Calculated properties

Crystal  Case  Theory  Remark  Result
Hf(NMe2)4 adsorbed on fluorinated anatase TiO2(001), with 4.7 terminal F per nm²  coverage 0.78 per nm², intact  r2SCAN+rVV10  not checked against measurements; the real surface's reconstruction is left out; at best metastable, as a reacted form is lower in r2SCAN+rVV10  energy of adsorption, negative when adsorption is favorable -3.09 eV
W(NtBu)2(NMe2)2 adsorbed on α-cristobalite SiO2(101) with 4.9 F per nm²  coverage 0.61 per nm², intact  RPBE-D3//r2SCAN+rVV10  not checked against measurements  energy of adsorption, negative when adsorption is favorable -0.64 eV
pyridine adsorbed on bare Si(111), with adatoms and rest atoms (2×2)  coverage 0.65 per nm², intact  r2SCAN+rVV10  this method missed its lab check  energy of adsorption, negative when adsorption is favorable -1.43 eV
Si2H6 adsorbate on RuSi(110) in the CsCl structure, terminated by both Ru and Si, carrying 14.4 preadsorbed Si per nm²  0.97 nm² cell  RPBE//rev-vdW-DF2  the same calculation in rev-vdW-DF2 missed its lab check on clean surfaces  E_ad (negative = bound) 0.20 eV
Al(CH3)3 adsorbed on Rh(111) precovered with 1.9 acac per nm²  1.57 nm² cell, acac: acetylacetonate  RPBE//rev-vdW-DF2  the same calculation in rev-vdW-DF2 missed its lab check on clean surfaces; an adsorbed state may be short-lived  E_ad (negative = bound) -0.10 eV
NF3 adsorbed on monolayer WSe2 (freestanding)  coverage 0.66 per nm², intact  ωB97M-V//r2SCAN+rVV10  not checked against measurements  energy of adsorption, negative when adsorption is favorable -0.19 eV
CH3 adsorbed on Ru(10-15) precovered with 1.2 dmpd per nm²  1.69 nm² cell, dmpd: 2,4-dimethylpentadienyl  rev-vdW-DF2  this method missed its lab check on clean surfaces  E_ad (negative = bound) -2.48 eV
SiHCl3 adsorbed on the mixed cobalt/silicon-terminated (100) face of CoSi already covered with 4.3 PF3 species per square nanometer  1.17 nm² cell  rev-vdW-DF2  this method missed its lab check on clean surfaces; an adsorbed state may be short-lived  E_ad (negative = bound) -0.65 eV
WF6 adsorbed on bare GaP(110)  coverage 0.80 per nm², intact  rev-vdW-DF2//r2SCAN+rVV10  the same calculation in r2SCAN+rVV10 missed its lab check  energy of adsorption, negative when adsorption is favorable -0.49 eV
NiCp2 adsorbed on Al-terminated Ni2Al3(10-11)  -  r2SCAN+rVV10//rev-vdW-DF2  the same calculation in rev-vdW-DF2 missed its lab check  E_ad (negative = bound) -1.60 eV; formation energy referenced to solid Ni and gas-phase CH4 and H2 12.46 eV
Ru(EtCp)2 adsorbed on bare β-Ga2O3(010)  coverage 0.73 per nm², intact  HSE06-D3//r2SCAN+rVV10  not checked against measurements; the surface is metastable, as it has a lower form  energy of adsorption, negative when adsorption is favorable -1.63 eV
InMe3 adsorbed on diamond(111), with one H on each top C atom  coverage 1.14 per nm², intact  HSE06-D3//r2SCAN+rVV10  not checked against measurements  energy of adsorption, negative when adsorption is favorable -0.58 eV
PH3 adsorbed on bare amorphous Al2O3  coverage 0.90 per nm², intact  HSE06-D3//r2SCAN+rVV10  not checked against measurements; one small patch, and a learned potential made the glass  energy of adsorption, negative when adsorption is favorable -0.93 eV
SiMe4 adsorbed on bare hexagonal La2O3(0001)  coverage 0.83 per nm², intact  ωB97M-V//r2SCAN+rVV10  not checked against measurements  energy of adsorption, negative when adsorption is favorable -0.50 eV
chlorine adatom on Si-terminated Mo3Si(110) bearing 5.9 preadsorbed Si atoms per square nanometre  1.35 nm² cell  rev-vdW-DF2  this method missed its lab check on clean surfaces  E_ad (negative = bound) -2.92 eV; E_ads − E_ads(clean surface), positive if weaker 0.43 eV
atomic nitrogen adsorbate on unpassivated TiC(100)  coverage 0.82 per nm²  RPBE  the same calculation in r2SCAN+rVV10 missed its lab check; a bond of the surface opens  energy of adsorption, negative when adsorption is favorable -5.15 eV; ΔE_ads relative to ½ N2(g) -0.09 eV
CH3/Mo(321) with 7.2 CH3 nm⁻² preadsorbed  1.11 nm² cell  r2SCAN+rVV10//rev-vdW-DF2  the same calculation in rev-vdW-DF2 missed its lab check on clean surfaces; the search may have missed a lower arrangement of the layer  E_ad (negative = bound) -2.29 eV; E_ads − E_ads(clean surface), positive if weaker 0.53 eV
Cl* on Si-terminated NiSi2(111) pre-covered with 9.5 Cl nm⁻²  1.15 nm² cell  optB88-vdW//rev-vdW-DF2  the same calculation in rev-vdW-DF2 missed its lab check on clean surfaces; the surface itself rearranges  E_ad (negative = bound) -2.51 eV; E_ads − E_ads(clean surface), positive if weaker 1.05 eV
HiPr-amd adsorbed on Al/Cu-terminated θ-CuAl2(101)  HiPr-amd: N,N'-diisopropylacetamidine  rev-vdW-DF2  this method missed its lab check  E_ad (negative = bound) -1.44 eV; formation energy relative to CH4(g), NH3(g) and H2(g) 5.26 eV
Si2Cl6(ads) on CoSi2(111) (Si-term., 5.4 CH2CHCH2/nm² preadsorbed)  1.12 nm² cell  optB88-vdW//rev-vdW-DF2  the same calculation in rev-vdW-DF2 missed its lab check on clean surfaces; the surface itself rearranges  E_ad (negative = bound) -0.84 eV; E_ads − E_ads(clean surface), positive if weaker -0.19 eV
MoO2Cl2 adsorbed on the clean m-ZrO2(001) surface  coverage 0.93 per nm², intact  r2SCAN+rVV10  not checked against measurements; partly dissociated, with a bond stretched by over 18%; the surface is metastable, as it has a lower form; at best metastable, as a reacted form is lower in r2SCAN+rVV10; a bond of the surface opens  energy of adsorption, negative when adsorption is favorable -3.52 eV
CF2 on GaN(10-10) with each top-layer Ga capped by one F and each top-layer N by one H  coverage 1.01 per nm², intact  r2SCAN+rVV10  not checked against measurements; at best metastable, as a reacted form is lower in r2SCAN+rVV10; a bond of the surface opens  energy of adsorption, negative when adsorption is favorable -1.12 eV
SiH3Cl adsorbed on Si-terminated PtSi(011) (axes b < a < c) precovered with 15.8 Si per nm²  1.58 nm² cell  RPBE//rev-vdW-DF2  the same calculation in rev-vdW-DF2 missed its lab check on clean surfaces; the search may have missed a lower arrangement of the layer  E_ad (negative = bound) 0.20 eV; E_ads − E_ads(clean surface), positive if weaker 0.01 eV
TaCl5 on unpassivated, bare Al(111)  coverage 0.91 per nm², intact  rev-vdW-DF2  the same calculation in r2SCAN+rVV10 missed its lab check  energy of adsorption, negative when adsorption is favorable -1.45 eV